| crystal | space group | case | method | remark | result |
|---|---|---|---|---|---|
| freestanding 1L h-BN | - | one impact of a neutral 25 eV Ar atom, perpendicular impact aimed 0.08 Å off a top N and 1.38 Å off a top B, slab held at 0 K, depths counted downward from the highest host atom, negative above it | r²SCAN molecular dynamics | one trajectory, not a mean | rise in potential energy 1.2 fs into the simulation -0.02 eV; rise in potential energy 7.1 fs into the simulation 0.26 eV; rise in potential energy 13 fs into the simulation 2.55 eV; rise in potential energy 20.6 fs into the simulation 10.11 eV; rise in potential energy 42.1 fs into the simulation 17.09 eV; rise in potential energy 82.1 fs into the simulation 13.71 eV |
| amorphous In-Zn-O with In:Zn = 1:2 | - | O atom (bonded to 4 Zn; 3.75 Å from the defect) at an O vacancy holding one H (charge -1; as H on metal; the missing O was bonded to 4 Zn; nearest metals Zn at 1.7 Å, Zn at 1.8 Å, Zn at 2.3 Å, Zn at 3.2 Å and Zn at 3.4 Å) | LAK on r²SCAN geometries | such values missed their lab check; a learned potential made the glass; it may ionize in a larger cell; metals trap two of the electrons, and in HSE06 such forms are almost never as stable as charge +1; includes a lasting rearrangement of the glass | C_Q(¹⁷O) 2.54 MHz |
| HCl-covered rutile GeO2(110) (1.9 HCl/nm², initially bare) | - | cell area 1.07 nm² | rev-vdW-DF2//r²SCAN+rVV10 | sensitive to the slab's thickness | E_vac(modified) − E_vac(unmodified), each relative to the potential deep in the slab -0.20 eV |
| amorphous In-Ga-Zn oxide (In:Ga:Zn = 2:1:3) | - | Ga atom (bonded to 4 O; 3.14 Å from the defect) at an O vacancy holding one H (charge -1; as H on metal; the missing O was bonded to 2 In and 1 Ga; nearest metals Ga at 2.0 Å, In at 2.4 Å, In at 2.4 Å, Zn at 3.1 Å and Ga at 3.1 Å) | r²SCAN | not checked against measurements; a learned potential made the glass; it may ionize in a larger cell; metals trap two of the electrons, and in HSE06 such forms are almost never as stable as charge +1; includes a lasting rearrangement of the glass; without the cell's charged background, about 0.2 eV higher per unit of positive charge; with the core hole its sign may differ | Ga 1s binding energy shift without final-state effects, relative to the Ga average in the defect-free film 0.11 eV; initial-state Ga 1s core-level binding energy shift relative to the same atom in the defect-free structure -0.01 eV |
| monoclinic HfO2(001) film on an amorphous SiO2 substrate | - | O atom (bonded to 1 Si at 1.62 Å and 1 Hf at 1.97 Å with an angle of 105°; 3.2 Å from the defect's centre; 0.4 Å into the amorphous SiO2 from the interface) at an O vacancy with 2 Al in place of 2 Hf beside it (charge -2; 1.3 Å into the monoclinic HfO2 from the interface) in a stack | r²SCAN ΔSCF on HSE06 geometries | atoms' shifts narrowly missed their lab check; one small model of the interface; includes a wider rearrangement of the stack | O 1s binding energy shift with respect to the same atom without the defect -1.82 eV |
| amorphous Ga-Zn-O with Ga:Zn = 2:1 | - | O atom (bonded to 3 Ga; 2.74 Å from the defect) at an O vacancy holding one H (charge +1; as H on metal; the missing O was bonded to 3 Ga; nearest metals Ga at 1.8 Å, Ga at 1.9 Å, Ga at 2.8 Å, Ga at 3.5 Å and Ga at 3.7 Å) | r²SCAN | not checked against measurements; a learned potential made the glass; includes a lasting rearrangement of the glass; without the cell's charged background, about 0.2 eV higher per unit of positive charge; with the core hole its sign may differ | O 1s binding energy shift without final-state effects, relative to the O average in the defect-free film 0.45 eV; initial-state O 1s core-level binding energy shift relative to the same atom in the defect-free structure -0.25 eV |
| (100)-oriented anatase TiO2/SnO2 superlattice | - | 3 and 1 cation planes in turn, stress-free, space group Pmma | GGA-PBEsol | not checked against measurements | frequency of the lowest optical mode at Γ in the 48-atom cell without LO-TO splitting 43 1/cm; highest Γ-point optical phonon frequency (48-atom cell, without LO-TO splitting) 837 1/cm |
| cubic InP (indium(III) phosphide) | #216 | Ni substituting for In at the In core of a 90° Shockley partial, Burgers vector 1/6⟨112⟩, line along ⟨110⟩, glide plane (111), core structure: glide set, with the double-period reconstruction, one defect per 16.7 Å of line | r²SCAN | this method missed its lab check in Si; includes the potential of a charged line, which depends on the cell | binding energy to the dislocation (positive = attractive) at a Fermi level 0.54 eV above the VBM 0.98 eV; binding energy to the dislocation (positive = attractive) at a Fermi level 1.03 eV above the VBM 0.32 eV |
| subsurface interstitial Cl under the Si-terminated TaSi2(10-12) surface | - | 1.0 Cl atoms/nm², most stable site 2.15 to 4.3 Å deep | rev-vdW-DF2 | this method missed its lab check on pure metals; metastable, as a structure with a displaced host atom lies over 1 eV lower | absorption energy E_abs of Cl referenced to HCl(g) − 1/2 H2(g) (negative when exothermic) 6.70 eV |
| the aqueous equilibrium [Ru(OH)4(H2O)2] + C2H4O2 ⇌ [Ru(C2H3O2)(OH)3(H2O)2] + H2O | - | ligand, in any protonation state: acetate | ωB97M-V/C-PCM//B3LYP-D4 with no outer waters | not checked against measurements, and ωB97M-V/SMD's mean absolute error on binding constants is 9.3 log units | base-10 logarithm of the equilibrium constant at 25 °C 5.9 |
| amorphous In-Ga-Zn oxide (In:Ga:Zn = 2:3:1) | - | metal with a share of the trapped electrons at an O vacancy (charge 0) | HSE06 ΔSCF on r²SCAN geometries | not checked against measurements; a learned potential made the glass; some sites may ionize in a larger cell; some sites include a lasting rearrangement of the glass | ΔEB(In 3d) relative to the In average in the defect-free film (mean of the 5 sites coordinated to 5 O) -0.47 eV |
| amorphous InGaZnO_x (In/Ga/Zn molar ratio 5/1/3) | - | Ga atom (bonded to 4 O; 2.84 Å from the defect) at interstitial H (charge +1; as a hydroxyl; nearest metals Ga at 2.3 Å, In at 2.5 Å, Ga at 2.8 Å, In at 2.9 Å and Zn at 3.0 Å) | HSE06 on r²SCAN geometries | such values missed their lab check; a learned potential made the glass; includes a lasting rearrangement of the glass | C_Q (e²qQ/h) of ⁷¹Ga 17.9 MHz |